First-principles data

## moganite-type AlPO4 in P2/c
DFT (r2SCAN) results
hole effective mass m$_h$* at 14° from [100]: 5.3 m_0
b-axis hole mass m$_h$,b: 12 m_0
effective mass of holes at 14° to the ab-plane normal: 19 m_0

## UKRbO4 in I4mm, no. 107
DFT (r2SCAN) results
m$_h$* (ab plane): 3.7 m_0
m$_h$* along c: 5.7 m_0

## Lu$_2$GeO$_5$ in #14
DFT (r2SCAN) results
effective mass of holes at 7° to the ab-plane normal: 1.7 m_0
b-axis hole mass m$_h$,b: 8.9 m_0
hole effective mass m$_h$* at 7° from [100]: 13 m_0

## silver ruthenium fluoride (AgRuF$_7$) in #14
r2SCAN+rVV10 results
b-axis hole mass m$_h$,b: 0.91 m_0
m$_h$* along c: 12 m_0
m$_h$* normal to the bc plane: 38 m_0

## rubidium beryllium indium fluoride (RbBe$_2$InF$_8$) in #12
DFT (r2SCAN) results
m$_h$* at 3° from [10−1]: 10 m_0
b-axis hole mass m$_h$,b: 27 m_0
m$_h$* at 3° from [101]: 29 m_0

## Ba$_3$GeS$_5$ in #140
r2SCAN+rVV10 results
m$_h$* (ab plane): 1.1 m_0
m$_h$* along c: 0.51 m_0

## francium potassium telluride (FrKTe$_5$) in #8
r2SCAN+rVV10 results
b-axis hole mass m$_h$,b: 0.23 m_0
effective mass of holes at 10° to the ab-plane normal: 0.49 m_0
hole effective mass m$_h$* at 10° from [100]: 0.94 m_0

## potassium sodium copper phosphide (K$_3$NaCu$_2$P$_2$) in #6
DFT (r2SCAN) results
effective mass of holes at 7° to the ab-plane normal: 1.5 m_0
b-axis hole mass m$_h$,b: 1.9 m_0
hole effective mass m$_h$* at 7° from [100]: 5.3 m_0

## cesium lead chloride (CsPb$_3$Cl$_7$) in #12
r2SCAN+rVV10 results
b-axis hole mass m$_h$,b: 1.1 m_0
hole eff. mass (5° from c): 2.3 m_0
effective mass of holes at 5° to the bc-plane normal: 3.1 m_0

## strontium palladium fluoride (SrPdF$_4$) in #140
DFT (r2SCAN) results
m$_h$* (ab plane): 13 m_0
m$_h$* along c: 15 m_0

## Nd2CuScS5 in Cmc21
DFT (r2SCAN) results
hole effective mass along the a axis: 0.36 m_0
m$_h$* along c: 1.2 m_0
b-axis hole mass m$_h$,b: 4.3 m_0

## silver zinc oxide (Ag$_2$ZnO$_2$) in #96
DFT (r2SCAN) results
m$_h$* (ab plane): 3.2 m_0
m$_h$* along c: 0.60 m_0